Formula & Symmetry & System & Method & Result & measured \\
\hline
NaGeO2F & Pna21 & - & r2SCAN & volume per atom 10.4 Å³/atom & - \\
B3 aluminum antimonide & - & - & HSEsol & computed lowest direct bandgap 2.36 eV; ρ 4.29 g cm⁻³; E_compound − E_competing phases -262 meV per atom & smallest direct gap = 2.22 eV (single crystal, 300 K, p-type, electroreflectance), density = 4.218 g/cm³ (sphalerite) \\
lanthanum dioxycarbonate (La2O2(CO3)) & Ama2 & - & PBE & volume per atom 14.6 Å³/atom & - \\
FeCo3 & Pm-3m & - & PBE & ΔE_f 0.01 eV/atom & - \\
ThPt2Al2 & P4/nmm & - & r2SCAN & volume per atom 19.0 Å³/atom & - \\
cubic potassium tetrahydroborate & F-43m & - & r2SCAN & net spin moment 0.00 μB per atom & - \\
zinc aluminum selenide (ZnAl2Se4) & Pmm2 & - & HSEsol & net spin moment 0.00 μB per atom & - \\
vanadium(III) chloride (VCl3) & C2/c & - & r²SCAN+U & ρ 2.51 g cm⁻³; E_compound − E_competing phases 34 meV per atom & VCl3 (R-3): density = 2.82 g/cm³ (293 K, pyknometry) \\
TlNiCoSe2 & I-4m2 & double counting: fixed, kelvin: 600 & PBEsol+DMFT at 600 K with a fixed double counting & magnetic-ion PDOS normalized to the total DOS at the poorer DMFT gap edge (0 when the gap is absent or determined by a wide band) 0.0 % & - \\
Rb2As3 & Fmmm & - & HSEsol & ΔE_f -0.45 eV/atom & - \\
LiYTe2 & P-3m1 & - & r2SCAN & volume per atom 29.0 Å³/atom & - \\
VTcOsGe & F-43m & - & r2SCAN & bulk modulus K 284 GPa & - \\
MnCoAs & P4/nmm & - & r2SCAN & net spin moment 0.00 μB per atom & - \\
MoTcFeB2 & Cmmm & - & PBE & maximum local magnetic moment 1.94 μB; magnetisation μ_0M 0.00 T; absolute value of the spin polarization at E_F 0.0 %; energy gain of the FM state over the most stable alternative spin configuration -39 meV per magnetic atom & - \\
Ba4CeMn3O12 & R-3m & - & PBE & computed band gap 1.66 eV & - \\
Cs2TeF6 & P-3m1 & - & PBE & net spin moment 0.00 μB per atom & - \\